First-principles data

According to rev-vdW-DF2, the reaction Rh(C2H4)2(acac)* → Rh(C2H4)2* + acac* on Rh(111) precovered with 10.2 H per nm² (1.57 nm² cell, acac: acetylacetonate) has a stretched Rh-O bond length in the TS geometry (bond breaking) of 2.44 Å, a magnitude of the TS imaginary frequency with the slab atoms held fixed of 80 cm-1, a net Bader charge of the adsorbate at the transition state of -0.34 e and a ZPE correction to the forward barrier of -0.07 eV.